Calculated properties

Al2CS (space group R3m) | GGA-PBEsol | electronic DOS in a window of about ±0.2 eV centered on the Fermi energy: 0.144 states/eV per atom
In4Sb2AsP (space group P-42m) | PET-OMat-S+D3(BJ) (machine-learned potential) | polycrystalline shear modulus in the Voigt-Reuss-Hill approximation: 22.19 GPa | Hill-averaged Young's modulus: 57.90 GPa | maximum phonon frequency at Γ (simulation cell): 277.8 cm-1 | E_mix (ref. In4As3P and In4Sb3P, both P-43m): 10.47 meV/atom | Poisson's ratio (Hill): 0.305 | Vickers hardness (empirical model): 3.351 GPa
Ge2Sb2Te5 (space group Cm), (010) surface, 6.0 Å film | r²SCAN | nearest-neighbor distance averaged over all atoms: 2.743 Å | film thickness t from the outermost nuclear positions: 3.486 Å | shortest interatomic distance: 2.695 Å
(001)-oriented α-cristobalite silicon dioxide surface, 8.8 Å film | LDA | conduction band minimum below the vacuum level: 4.92 eV [expt.: SiO2 (amorphous): electron affinity 0.9 eV (298 K)]